Simulation summary

| Compound | Symmetry | Case | Method | Remark | Substitution energy [eV] |
|---|---|---|---|---|---|
| D022 TaPd3 | - | Pt(Pd) defect (site 2 of 2), 1-in-27 replacement | r2SCAN+SOC | doubtful: it includes the strain energy of another functional's geometry | -0.51 |
| cubic MgScPtCu | F-43m, no. 216 | Ni(Pt) defect, 1-in-8 replacement | r2SCAN meta-GGA | - | 1.92 |